- Cs2TcBr4I2 (space group I4/mmm), (101) surface, 12.4 Å film: MS-PBEl near-Fermi-level density of states (DOS, window half-width ≈ 0.2 eV) 1.557 states/eV per atom
- Pd$_{4}$Pt$_{5}$ (space group Immm), (001) facet, 5.8 Å slab: PBEsol near-Fermi-level density of states (DOS, window half-width ≈ 0.2 eV) 2.027 states/eV per atom
- Ba$_{2}$BiCaO$_{6}$ (space group R$\bar{3}$), (11$\bar{2}$0) facet, 9.2 Å slab: HISS near-Fermi-level density of states (DOS, window half-width ≈ 0.2 eV) 0.579 states/eV per atom
- Pd$_{3}$Zr (space group I4/mmm), (100) facet, 7.9 Å slab: PBEsol near-Fermi-level density of states (DOS, window half-width ≈ 0.2 eV) 0.471 states/eV per atom
- C$_{5}$NbTa$_{4}$ (space group I4/m), (001) facet, 4.4 Å slab: r2SCAN (remark: doubtful) near-Fermi-level density of states (DOS, window half-width ≈ 0.2 eV) 0.299 states/eV per atom
- Ti$_{8}$Zn (space group I4/mmm), (100) facet, 8.6 Å slab: vdW-DF2 near-Fermi-level density of states (DOS, window half-width ≈ 0.2 eV) 1.569 states/eV per atom
- Hf$_{2}$PdSi$_{2}$ (space group C2/m), (100) facet, 8.9 Å slab: r2SCAN near-Fermi-level density of states (DOS, window half-width ≈ 0.2 eV) 0.536 states/eV per atom
- Au2SnSb (space group R3m), (11-20) surface, 10.3 Å film: HSE06 (remark: doubtful) near-Fermi-level density of states (DOS, window half-width ≈ 0.2 eV) 0.303 states/eV per atom
- AuNbRu (space group Cmcm), (100) facet, 9.2 Å slab: r2SCAN near-Fermi-level density of states (DOS, window half-width ≈ 0.2 eV) 0.775 states/eV per atom
- Ni$_{2}$RhTe$_{6}$ (space group P$\bar{3}$1m), (10$\bar{1}$0) facet, 11.6 Å slab: r2SCAN (remark: doubtful: the cells may differ in a second way, such as a distortion that only some of them made, so their differences needn't come from the stated change) near-Fermi-level density of states (DOS, window half-width ≈ 0.2 eV) 0.411 states/eV per atom
- TiV$_{3}$ (space group Cmcm), (001) facet, 8.4 Å slab: LDA near-Fermi-level density of states (DOS, window half-width ≈ 0.2 eV) 1.602 states/eV per atom
- Ba$_{2}$MgSr$_{8}$ (space group C2/m), (110) facet, 18.2 Å slab: HSE06 near-Fermi-level density of states (DOS, window half-width ≈ 0.2 eV) 1.135 states/eV per atom
- AgZr$_{5}$ (space group P4/mmm), (101) facet, 6.1 Å slab: v2-sregTM near-Fermi-level density of states (DOS, window half-width ≈ 0.2 eV) 1.494 states/eV per atom
- COTi$_{2}$ (space group I4$_{1}$/amd), (110) facet, 6.0 Å slab: SCAN+rVV10 near-Fermi-level density of states (DOS, window half-width ≈ 0.2 eV) 0.551 states/eV per atom
- HfMgNiZn (space group F$\bar{4}$3m): SCAN+rVV10 near-Fermi-level density of states (DOS, window half-width ≈ 0.2 eV) 0.525 states/eV per atom, average v$_{F}$ 4.275 10⁵ m/s
- Ag$_{3}$SiTe$_{4}$ (space group I$\bar{4}$2m), (100) facet, 9.2 Å slab: HSE06 (remark: doubtful) near-Fermi-level density of states (DOS, window half-width ≈ 0.2 eV) 0.180 states/eV per atom
- Ca$_{2}$YZn$_{3}$, (110) film, ~8 Å thick: PBEsol near-Fermi-level density of states (DOS, window half-width ≈ 0.2 eV) 1.013 states/eV per atom
- STeTi (space group R$\bar{3}$m), sheet, 3-layer: MS-PBEl near-Fermi-level density of states (DOS, window half-width ≈ 0.2 eV) 0.387 states/eV per atom
- elemental silver (Ag) (space group Fm$\bar{3}$m), (311) facet, 15.9 Å slab: r2SCAN near-Fermi-level density of states (DOS, window half-width ≈ 0.2 eV) 0.270 states/eV per atom
- In$_{2}$SbSe (space group P4/mmm), (110) facet, 14.8 Å slab: r2SCAN+D4+SOC near-Fermi-level density of states (DOS, window half-width ≈ 0.2 eV) 0.261 states/eV per atom
- In$_{2}$Rh$_{2}$Zn (space group P4/mbm), (100) facet, 9.8 Å slab: r2SCAN near-Fermi-level density of states (DOS, window half-width ≈ 0.2 eV) 0.537 states/eV per atom
- Al$_{3}$RhSc$_{3}$Si$_{2}$ (space group P$\bar{6}$2m), (10$\bar{1}$0) facet, 5.7 Å slab: r2SCAN+rVV10 near-Fermi-level density of states (DOS, window half-width ≈ 0.2 eV) 0.488 states/eV per atom
- Ta2WC3 (space group I4/mmm), (110) surface, 8.8 Å film: LDA near-Fermi-level density of states (DOS, window half-width ≈ 0.2 eV) 0.451 states/eV per atom
- GdRu2B2 (space group Fddd), (010) surface, 6.7 Å film: r2SCAN near-Fermi-level density of states (DOS, window half-width ≈ 0.2 eV) 0.603 states/eV per atom, spin polarisation in the vicinity of the Fermi level -1.69 %, maximum site-projected spin moment 6.825 μ_B